Calculated properties

## electron-induced ion-pair dissociation of gaseous RuI(CO) into CO⁺ and RuI⁻
r2SCAN-D4//ωB97X-D3(BJ) results
remark: not checked against measurements; a ground state's spin is unsure
thermodynamic energy threshold E_thr at 0 K: 14.42 eV

## the gas-phase dissociative electron attachment e⁻ + Al(vinyl)2 → Al(vinyl)⁻ + C2H3
B2GP-PLYP-D3(BJ)//ωB97X-D3(BJ) results
remark: not checked against measurements
thermodynamic energy threshold E_thr at 0 K: 2.22 eV

## polar dissociation of an isolated MoCl3Br molecule to MoCl3⁺ and Br⁻ by electron impact
r2SCAN-D4//ωB97X-D3(BJ) results
remark: not checked against measurements
thermodynamic energy threshold E_thr at 0 K: 8.53 eV

## Co(CO)(NO)⁻ formation through loss of neutral CO in DEA to gaseous Co(CO)2(NO)
CCSD(T)//ωB97X-D3(BJ) results
remark: not checked against measurements; some of this molecule's thresholds have a large triples correction
thermodynamic energy threshold E_thr at 0 K: 0.08 eV

## gas-phase dissociative ionization e⁻ + SiCl2(SMe2) → SiCl2⁺ + Me2S + 2 e⁻
CCSD(T)//ωB97X-D3(BJ) results
remark: not checked against measurements
thermodynamic energy threshold E_thr at 0 K: 10.32 eV

## the gas-phase dissociative ionization e⁻ + PtBr2 → PtBr + Br⁺ + 2 e⁻
r2SCAN-D4//ωB97X-D3(BJ) results
remark: not checked against measurements
thermodynamic energy threshold E_thr at 0 K: 15.50 eV

## the gas-phase dissociative ionization e⁻ + SnH3(OMe) → SnH3⁺ + OCH3 + 2 e⁻
r2SCAN-D4//ωB97X-D3(BJ) results
remark: not checked against measurements
thermodynamic energy threshold E_thr at 0 K: 10.77 eV

## the gas-phase dissociative electron attachment e⁻ + InF3(PMe3) → InF3⁻ + PMe3
B2GP-PLYP-D3(BJ)//ωB97X-D3(BJ) results
remark: not checked against measurements
thermodynamic energy threshold E_thr at 0 K: -0.75 eV

## the gas-phase ion-pair formation e⁻ + Si(OMe)3(O2CH) → Si(OMe)3⁺ + O2CH⁻ + e⁻
ωB97M-V//ωB97X-D3(BJ) results
remark: not checked against measurements
thermodynamic energy threshold E_thr at 0 K: 8.07 eV

## gas-phase dissociative ionization e⁻ + B(OiPr)2 → B(OiPr) + OiPr⁺ (rearranged) + 2 e⁻
r2SCAN-D4//ωB97X-D3(BJ) results
remark: not checked against measurements
thermodynamic energy threshold E_thr at 0 K: 9.53 eV

## gas-phase dissociative electron attachment e⁻ + Ru(EtCp)Me(CO) → Ru(EtCp)Me⁻ + CO
r2SCAN-D4//ωB97X-D3(BJ) results
remark: not checked against measurements; a ground state's spin is unsure
thermodynamic energy threshold E_thr at 0 K: 1.91 eV

## gas-phase dissociative ionization e⁻ + InMe(OAc) → In(OAc) + CH3⁺ + 2 e⁻
ωB97M-V//ωB97X-D3(BJ) results
remark: not checked against measurements
thermodynamic energy threshold E_thr at 0 K: 10.49 eV